Crystal, Space group, Method, CIE L*, Color coordinate a*, b* value, CIELAB chroma
La2IrZn2, C2/m, r2SCAN, 76, 3, -1, 3
LaAs, Pm-3m, r2SCAN+rVV10, 70, -3, -12, 12
NbWMo, P3m1, r2SCAN, 80, 3, -2, 4
Ba2Pt3CuSi4, P-4m2, r2SCAN, 79, -2, 12, 13
Y2RuRh, P4/mmm, r2SCAN, 72, -1, 8, 8
GeS, Amm2, r2SCAN+rVV10, 71, 1, -3, 3
Hg2Tl6Te3, P-1, r2SCAN+rVV10, 79, 0.00, -3, 3
Ca3PtGa3Sn2, P-62m, r2SCAN, 81, -5, 6, 8
CaMgCd4, C2/m, r2SCAN, 89, 0.00, -1, 1
Ta2FeCo, Amm2, r2SCAN, 80, 0.00, 1, 1
Zr2FeCo, Fm-3m, r2SCAN, 77, 1, 1, 2
Ca9In4H, I4/m, r2SCAN, 79, 1, 6, 6
Sr2Cu3As4, P-4m2, r2SCAN, 71, 1, 1, 1
Ca2Pd5Si3, Ibam, r2SCAN, 83, 1, 12, 12
HfZrFeRh, F-43m, r2SCAN, 77, -3, 2, 4
Y2Rh9B6, P6/mmm, r2SCAN, 74, 2, 8, 9
Mg14SiBi, Amm2, r2SCAN, 94, 0.00, 0.00, 0.00
tin monosulfide, Amm2, r2SCAN+rVV10, 73, -1, 0.00, 1
TaPd12In3, P4/mmm, r2SCAN, 85, 0.00, 8, 8
LaMg5Rh2, Immm, r2SCAN, 82, 2, 6, 6
MnGa2AsO8, Cmmm, r2SCAN+U, 48, -5, -6, 8
V2FeNi, P4/mmm, r2SCAN, 78, 1, 2, 2
La3YIr8, R3m, r2SCAN, 84, 3, 6, 7
Ga5Sn, Cmmm, r2SCAN, 96, 0.00, -1, 1
VMo2, Cmcm, r2SCAN, 82, -1, 2, 2
Sc2Rh5InSi2, P4/mbm, r2SCAN, 77, 1, 8, 8
SrNiRhGe2, P4/nmm, r2SCAN, 78, 2, 8, 9
Au7Zn2Al, P3m1, r2SCAN, 93, -1, 12, 12
BaSr4Nb5O15, P4/mmm, r2SCAN, 63, 54, 65, 85
Sc3Ag4Ge2, P-62m, r2SCAN, 78, -5, 1, 5
ZnIn2Sn, P4/mmm, r2SCAN, 96, 0.00, 0.00, 0.00
Ba6Au5, Immm, r2SCAN, 69, -2, 14, 14